CuRhNi$_2$ [No. 123]
functional: r²SCAN
shear modulus: 97.1 GPa
Young's modulus: 252 GPa
Poisson ratio: 0.30
density: 10.1 g/cm³
hydrostatic bulk modulus: 209 GPa
universal anisotropy index: 1.0

Pb$_2$B$_2$S$_5$ [No. 92]
functional: r²SCAN
shear modulus: 19.2 GPa
Young's modulus: 49.9 GPa
Poisson ratio: 0.30
density: 5.37 g/cm³
hydrostatic bulk modulus: 41.3 GPa
universal anisotropy index: 0.23
measured: Pb2B2S5 (monoclinic): density = 5.75 g/cm³ (X-ray density)

Y6Al2ON [Fm-3m]
functional: r²SCAN
shear modulus: 65.7 GPa
Young's modulus: 159 GPa
Poisson ratio: 0.21
density: 4.81 g/cm³
hydrostatic bulk modulus: 91.1 GPa
universal anisotropy index: 0.00

As<sub>2</sub>CuO<sub>7</sub>Sc [C2]
functional: r²SCAN
shear modulus: 38.0 GPa
Young's modulus: 103 GPa
Poisson ratio: 0.35
density: 4.43 g/cm³
hydrostatic bulk modulus: 112 GPa
universal anisotropy index: 0.95

CuRu$_2$Y$_4$ [No. 166]
functional: r²SCAN
shear modulus: 31.1 GPa
Young's modulus: 83.2 GPa
Poisson ratio: 0.34
density: 6.59 g/cm³
hydrostatic bulk modulus: 85.3 GPa
universal anisotropy index: 1.0

Ga$_2$Ca$_5$Sb$_6$ [No. 55]
functional: r2SCAN+rVV10
shear modulus: 27.1 GPa
Young's modulus: 67.4 GPa
Poisson ratio: 0.24
density: 4.76 g/cm³
hydrostatic bulk modulus: 43.7 GPa
universal anisotropy index: 0.15
measured: shear modulus = 23.5 GPa (speed of sound), density = 4.7 g/cm³ (orthorhombic, from X-ray cell), bulk modulus = 40.9 GPa (speed of sound)

Zn$_2$LaSb$_2$ [No. 164]
functional: r2SCAN+rVV10
shear modulus: 22.9 GPa
Young's modulus: 61.0 GPa
Poisson ratio: 0.33
density: 6.55 g/cm³
hydrostatic bulk modulus: 61.1 GPa
universal anisotropy index: 1.7

Ba3ScP3 [P21/c]
functional: r2SCAN+rVV10
shear modulus: 15.0 GPa
Young's modulus: 40.0 GPa
Poisson ratio: 0.33
density: 3.99 g/cm³
hydrostatic bulk modulus: 39.1 GPa
universal anisotropy index: 0.65